Simulation summary

* 4H-SiC, complex of a C-on-Si antisite and a vanadium-for-Si substitution, 4H polytype, charge -1, spin 1, on the quasi-cubic site of Si and the quasi-cubic site of Si, about C1 symmetry, nucleus: Si with 4 C at 1.85 to 1.90 Å, 3.03 Å from the atom with the most spin: HSE06 hybrid DFT (remark: the isotropic part lacks core polarization) ²⁹Si isotropic hyperfine coupling constant -16.7 MHz, ²⁹Si dipolar hyperfine coupling T (A∥ = a_iso + 2T) -0.84 MHz